Simulation summary

[optB88-vdW//r2SCAN+rVV10] model SiOCH: methylated a-SiO2, 2.8 Si-CH3 nm⁻², 1.4 OH nm⁻², inhibitor layer of aniline (bound by aniline → C6H6N* + H*, opening a bond of the surface), 1.45 nm² surface unit cell (remark: r2SCAN+rVV10 missed its lab check on layers' densities and losses; one patch of a glass that a learned potential made; sensitive to the site; the slab may have a lower form; this layer may not form): saturation coverage θ_sat (filled until no sites remain or further molecules gain over 0.8 eV less than the first) = 4.1 molecules per nm²